DFT results

Q: What does HSE06 on r²SCAN geometries give for BAs:Zn (F-43m, [Zn] = 1.1×10²¹ cm⁻³, 3.12% of the B sublattice) (periodic array of neutral dopants, at the undoped r2SCAN lattice, no spin-orbit coupling) (remark: not checked against measurements)?
A: The cell volume times rms matrix element of the dopant potential between valence states separated by 0.66 Å⁻¹ and lying 0.48 eV from the band edge is 120 eV Å³.